At the DFT (r2SCAN) level, an interstitial nitrogen atom neighboring titanium incorporated on the hafnium sublattice in monoclinic hafnium oxide (defect charge of +3) (remark: such values missed their lab check, which had only other elements) shows an initial-state Hf 4f binding-energy shift from the perfect crystal (one atom 3.3 Å from the defect's centre) of 0.82 eV, an initial-state Hf 4f binding-energy shift from the perfect crystal (one atom 3.5 Å from the defect's centre) of 0.42 eV, an initial-state Hf 4f binding-energy shift from the perfect crystal (one atom 3.7 Å from the defect's centre) of 0.68 eV and an initial-state Hf 4f binding-energy shift from the perfect crystal (one atom 3.8 Å from the defect's centre) of 0.49 eV.